- AlS (aluminum monosulfide) (R3m): HSE06+D3 net magnetic moment μ 0.0 Bohr magnetons per atom
- Tl4SrPbTi2S8 (P2): r2SCAN+rVV10 average volume per atom 26 A^3/atom
- Rb4Mg3Hg3Te8 (P-1): r2SCAN+rVV10 incompressibility 20 GPa
- Cu9Cd3SnSb3S13 (R3): HSE06 hybrid DFT average volume per atom 21 A^3/atom
- Rb3MgTiBr9 (P63): r2SCAN meta-GGA average volume per atom 33 A^3/atom
- Zn16Zr15TiN32 (P1): r2SCAN meta-GGA (remark: without LO-TO splitting) highest phonon wavenumber at q = 0 (without LO–TO splitting) 760 cm-1
- Ti2NbO3 (P-62m): Meep, on r2SCAN+U WGP ER (λ = 365 nm) 26.1 dB, WGP transmission T (λ = 365 nm) 66 %
- RhInP (F-43m), (3 1 1) surface plane: r2SCAN meta-GGA E_surf 0.2 J/m2
- In2C3Te3 (P-3m1): r2SCAN+rVV10, harmonic lowest optical phonon frequency ω_opt(Γ) in r2SCAN (< 0 if imaginary) 9 cm-1, ω_max(Γ) (r2SCAN, no LO-TO splitting) 1537 cm-1, r2SCAN frequency of the softest cell-doubling mode (imaginary shown as negative) 2 cm-1, highest phonon frequency calculated with r2SCAN 1576 cm-1
- Na2Pt2Ge (C2/c): r2SCAN meta-GGA hyperbolic bandwidth 0.00 eV, chroma 4, L* value 74, a* -3, b* value 3, minimum principal-axis plasma energy ħω_p,min 2.07 eV
- HgBe3F6 (R3m): r2SCAN+rVV10 ΔEf -3.1 eV per atom
- Ba2CdSe3 (Pnma): HSE06 hybrid DFT calculated smallest direct gap 2.59 eV